## monoclinic Cd3Zn3Se2Te4 (space group Pm)
r2SCAN results
mean interatomic distance between selenium and its 4 nearest neighbouring atoms: 2.616 angstrom

## NiAs-type AuSn
WC results
near-Fermi-level density of states (DOS, window half-width ≈ 0.4 eV): 0.338 states/eV per atom
elastic modulus C12: 85.23 GPa
elastic modulus C13: 65.76 GPa
elastic modulus C44: 30.23 GPa

## rhombohedral V3Mo3Sn2 (space group R-3), 2/2 SL
PET-MAD-S 1.6 (machine-learned potential) results
bulk modulus B0: 178 GPa

## Rb2K2AgAuP2 (space group C2), 1 + 1 superlattice
PBE0 results
theoretical energy gap: 2.36 eV

## rhombohedral ordered LiLuPdSi0.5Ge0.5 (space group R3m), 2/2 SL
HSE06 results
atomic volume: 16.2 Å³ per atom

## tetragonal ordered MnAl0.5In0.25Ga0.25 (space group P4/mmm), 1/1 SL
rVV10 results
orbital moment of the most magnetic element: 0.024 Bohr magnetons
νH: 0.263
polycrystalline P-wave velocity: 5.744 km s⁻¹
speed of sound (shear waves, polycrystal): 3.257 km s⁻¹
Debye temperature (elastic): 444.6 K

## CrSCl, sheet
r2SCAN+rVV10 results
largest single-site spin moment (m_max): 2.918 Bohr magnetons

## tetragonal SrLiIn2Sn (space group I4mm)
PBEsol results
E_f: -0.44 eV per atom

## cubic Sc2C (space group Fd-3m)
PET-MAD-S 1.6 (machine-learned potential) results
atomic volume: 17.4 Å³ per atom

## Zn2C (space group Fm-3m)
PBEsol+D3 results
E_f: 0.65 eV per atom

## Hf3Zr3MnInBi (space group P3), 2 + 2 superlattice
PBEsol+DMFT results
largest long-lived d-shell local moment in the paramagnetic state: 0.496 Bohr magnetons
largest unscreened (instantaneous) d-shell local moment: 2.048 Bohr magnetons
effective mass enhancement: 1.101

## NbRuCoPt (space group Pmmm)
revTPSS results
near-Fermi-level density of states (DOS, window half-width ≈ 0.4 eV): 0.746 states/eV per atom

## monoclinic VAg2 (space group C2/m)
MS-B86bl results
remark: doubtful: it includes the strain energy of another functional's geometry
E_f: 0.36 eV per atom

## tetragonal Co2HfSiGe (space group I4mm), 3/3 SL
PBEsol results
near-Fermi-level density of states (DOS, window half-width ≈ 0.4 eV): 0.617 states/eV per atom

## monoclinic KZrO3 (space group C2/m)
r2SCAN results
electron effective mass m*: 1.08 m0

## GeSeS (space group Pmmn), 4 + 4 superlattice
GW (G0W0 from HSE06) results
theoretical energy gap: 1.59 eV

## orthorhombic Y2Cr2In (space group Cmmm)
PBEsol+DMFT results
largest long-lived d-shell local moment in the paramagnetic state: 0.535 Bohr magnetons
largest unscreened (instantaneous) d-shell local moment: 2.156 Bohr magnetons
effective mass enhancement: 1.316

## orthorhombic B2SbP (space group Pmc2_1)
r2SCAN results
theoretical energy gap: 0.43 eV

## orthorhombic V10PtRh (space group Pmma), 2/2 SL
PBEsol results
E_f: -0.27 eV per atom

## trigonal La2AuZnSiGe (space group P3m1), 2/2 SL
SOGGA results
E_f: -0.77 eV per atom

## hexagonal VC (space group P6_3/mmc)
LDA results
remark: doubtful: it includes the strain energy of another functional's geometry
E_f: -0.22 eV per atom
expt.: VC (NaCl type, Fm-3m): formation enthalpy -101.7 kJ/mol, or -0.527 eV/atom (298 K)

## Cu10InPb (space group Pmmm)
PBEsol results
near-Fermi-level density of states (DOS, window half-width ≈ 0.4 eV): 0.282 states/eV per atom

## hexagonal PuGaSn (space group P6/mmm), 1/1 SL
PBEsol results
calculated density: 10.84 g/cm^3
average nearest-neighbor distance ⟨dNN⟩: 2.901 angstrom
a-axis length: 4.878 angstrom
c lattice constant: 6.430 angstrom
mean interatomic distance between gallium and its 3 nearest neighbouring atoms: 2.816 angstrom
mean interatomic distance between tin and its 3 nearest neighbouring atoms: 2.816 angstrom

## tetragonal SrLi2O2 (space group I4_1/amd)
vdW-DF2 results
E_f: -2.44 eV per atom